Calculated properties

At the r²SCAN level, v_C (q = 0) in Sc4GeC2Bi (P-6m2) (32 atoms per supercell, pure elements as reference) shows an E_f of 2.21 eV. At the HSE level, v_Bi (q = 0) in Y5Ni2Bi (Fmmm) (32 atoms per supercell, pure elements as reference) (remark: doubtful: it includes the strain energy of another functional's geometry) shows an E_f of 3.17 eV. According to r²SCAN, a neutral Ti vacancy (next to 3 C, 1 N and 2 O) in Ti8C4NO3 (R-3m) (32-atom cell, from the pure elements) has an E_f of 4.15 eV. According to GGA-PBEsol, a neutral Zn vacancy in Cs2SnZn2Te4 (P-1) (27-atom cell, from the pure elements) has an E_f of 1.09 eV. According to GGA-PBEsol, Si_i (q = 0) in Sr2Zn3Ga4Si (P-4m2) (30 atoms per supercell, pure elements as reference) has an E_f of 2.23 eV. According to HSE, As_Ga (q = 0) (next to 2 P and 2 Sb) in Ga4P2AsSb (P-4m2) (32 atoms per supercell, pure elements as reference) (remark: doubtful: it includes the strain energy of another functional's geometry) has an E_f of 2.24 eV. According to PET-OMAD-S (machine-learned potential), La_i (q = 0) in La5CSe4 (I4) (40 atoms per supercell, pure elements as reference) has an E_f of 1.93 eV. At the r2SCAN+SOC level, v_Ir (q = 0) (13-fold site) in Y5Ir4In (P4/mmm) (40 atoms per supercell, pure elements as reference) (remark: doubtful: it includes the strain energy of another functional's geometry) shows an E_f of 1.52 eV.